According to ωB97X-D3(BJ), gaseous CoCp(CO)(CNMe)⁻ (doublet, anion of: carbonyl(cyclopentadienyl)(methyl isocyanide)cobalt) has a Hirshfeld charge q(Co) of 0.00 e, a total Hirshfeld charge of the cyclopentadienyl group of -0.46 e, a Hirshfeld charge on the CO ligand of -0.21 e, a summed Hirshfeld atomic charges of the methyl isocyanide ligand of -0.33 e, a Hirshfeld ρ_s(Co) of 1.49 and a total Hirshfeld spin population of the C5H5 fragment of 0.14. According to ωB97X-D3(BJ), gaseous Co(CF3)(CO)3 (name: tricarbonyl(trifluoromethyl)cobalt) (remark: a ground state's spin is unsure) has a Hirshfeld charge q(Co) of 0.00 e, a total Hirshfeld charge of the CF₃ fragment of -0.23 e, a lowest CO ligand charge (Hirshfeld) of 0.06 e and a maximum Hirshfeld partial charge among the CO ligands of 0.08 e.